We ran DFT (r2SCAN) on the (211) surface of YCrB4 (Pbam) (ending in YCrB4 over YCrB4) and found that its mean tensile surface stress (τ11 + τ22)/2 is 1.5 N/m.
When LaYPd2As2(10-12) (P-3m1) (top layer As, then Pd) is calculated with DFT (r2SCAN), the mean tensile surface stress (τ11 + τ22)/2 is 1.3 N/m.
When rock salt TbN(210) (top layer TbN, then TbN) is calculated with DFT (r2SCAN) (remark: 4f levels left out), the mean tensile surface stress (τ11 + τ22)/2 is 0.5 N/m.
When TiIrGe(100) (Pnma) (top layer Ti, then Ir) is calculated with DFT (r2SCAN), the mean tensile surface stress (τ11 + τ22)/2 is -2.7 N/m.
When Y2AgAuS4(0001) (P-6m2) (top layer a half layer of Ag, then S) is calculated with r2SCAN+rVV10, the mean tensile surface stress (τ11 + τ22)/2 is 0.0 N/m.
We ran DFT (r2SCAN) on the (100) surface of wilkmanite (Ni3Se4) (C2/m) (ending in Ni over Se) and found that its mean tensile surface stress (τ11 + τ22)/2 is 0.8 N/m.
When B2 HoRh(100) (top layer a half layer of Ho, then Rh) is calculated with DFT (r2SCAN), the mean tensile surface stress (τ11 + τ22)/2 is 3.6 N/m.
We ran DFT (r2SCAN) on YRh4ZnIn2(101) (P4/mmm) (top layer a half layer of YZn, then Rh) and found that its mean tensile surface stress (τ11 + τ22)/2 is 1.1 N/m.